DFT results

Task: estimate the PBEsol result for randomly placed P atoms on Al sites in Al3Sc [Pm-3m] (2.9 per 100 lattice sites, or 4% of the Al sites).
Answer: r.m.s. atomic displacement √⟨u²⟩ relative to the lattice sites 0.06 angstrom and greatest principal strain in any simulation cell with respect to the perfect crystal of equal volume, uncertain by ≤2 points 0.8 %